Computed values

Task: estimate the r2SCAN result for PdCa4Ba [P21/m, no. 11].
Answer: principal component of the electric field gradient at the barium site 2.43 ×10²¹ V/m², quadrupole asymmetry parameter for barium 0.44, modulus of the barium nuclear quadrupole coupling e²Qq/h 13.9 MHz, frequency of the uppermost Ba NQR line 7.16 MHz, principal component of the electric field gradient at the palladium site 5.85 ×10²¹ V/m² and quadrupole asymmetry parameter for palladium 0.33